First-principles data

Si(111) with one H on each top Si atom, etch step (*Si)3SiH + H2(g) → (*Si)2SiH2 + *SiH (H2 breaking the Si-Si back bond), 1.15 nm² surface cell by transition-state theory on RPBE//r²SCAN+rVV10 (remark: r2SCAN+rVV10 missed its lab check on barriers) -> log10 of the rate per vacant site in s⁻¹ for barrier crossing from the gas phase, 1 Torr and 25 °C -44.6, log10 of the rate per vacant site in s⁻¹ for barrier crossing from the gas phase, 1 Torr and 250 °C -23.6, log10 of the rate per vacant site in s⁻¹ for barrier crossing from the gas phase, 1 Torr and 600 °C -12.5